First-principles data

MgAl2HfO6 [P-3m1] by GGA-PBEsol → calculated band gap 2.31 eV
B3NP2 [P3m1] by GFN1-xTB (tight binding) → hole mass (harmonic mean over directions) 0.368 m_e